DFT results

| crystal | system | theory | remark | gain of s electrons in the atom's sphere (relative to the same atom without the defect) |
|---|---|---|---|---|
| amorphous 3:2:1 indium-gallium-zinc oxide | In atom (with a share of the trapped electrons; neighbours O at 2.11, 2.13, 2.14, 2.16 and 2.46 Å; nearest metal In at 2.96 Å; 2.21 Å from the defect) at an O vacancy with one H 2.0 Å away (charge -1; as H on metal; the missing O was bonded to 3 In and 1 Ga; the metals nearest to the vacant site are Ga at 1.8 Å, In at 1.8 Å, In at 2.2 Å, In at 2.4 Å and Ga at 3.8 Å) | r2SCAN | a learned potential made the glass; it may ionize in a larger cell; metals trap two of the electrons, and in HSE06 such forms are almost never as stable as charge +1 | 0.06 |
| amorphous 1:2:1 indium-gallium-zinc oxide | In atom (with a share of the trapped electrons; neighbours O at 2.07, 2.14 and 2.18 Å; nearest metal In at 2.84 Å; 3.03 Å from the defect) at interstitial H (charge -1; as a hydroxyl; nearest metals Ga at 2.3 Å, Ga at 2.3 Å, Zn at 2.8 Å, Zn at 3.0 Å and In at 3.0 Å) | r2SCAN | a learned potential made the glass; metals trap two of the electrons, and in HSE06 such forms are almost never as stable as charge +1; includes a lasting rearrangement of the glass | 0.13 |
| amorphous Ga-Zn mixed oxide with a molar Ga-to-Zn ratio of 5:1 | Ga atom (with a share of the trapped electrons; neighbours O at 1.85, 1.94, 2.01 and 2.19 Å; nearest metal Ga at 2.49 Å; 1.51 Å from the defect) at an O vacancy (charge 0; the missing O was bonded to 3 Ga; nearest metals Ga at 1.5 Å, Ga at 1.5 Å, Ga at 2.0 Å, Ga at 3.2 Å and Zn at 3.3 Å) | r2SCAN | a learned potential made the glass | 0.06 |
| amorphous In-Ga-Zn oxide (In:Ga:Zn = 5:1:3) | In atom (with a share of the trapped electrons; neighbours O at 2.11, 2.34, 2.43 and 2.64 Å; nearest metal In at 2.97 Å; 1.62 Å from the defect) at an O vacancy holding one H (charge -1; as H on metal; the missing O was bonded to 3 In and 1 Zn; nearest metals In at 1.6 Å, In at 2.0 Å, Zn at 2.1 Å, In at 2.7 Å and In at 3.4 Å) | r2SCAN | a learned potential made the glass; it may ionize in a larger cell; metals trap two of the electrons, and in HSE06 such forms are almost never as stable as charge +1 | 0.20 |
| amorphous 2:3:1 indium-gallium-zinc oxide | In atom (with a share of the trapped electrons; neighbours O at 2.17, 2.27, 2.27 and 2.40 Å; H at 1.91 Å; nearest metal Ga at 2.82 Å; 1.77 Å from the defect) at an O vacancy holding one H (charge -1; as H on metal; the missing O was bonded to 1 In, 1 Ga and 1 Zn; nearest metals In at 1.8 Å, Zn at 2.1 Å, Ga at 2.3 Å, In at 3.2 Å and In at 3.3 Å) | r2SCAN | a learned potential made the glass; it may ionize in a larger cell; metals trap two of the electrons, and in HSE06 such forms are almost never as stable as charge +1; includes a lasting rearrangement of the glass | 0.05 |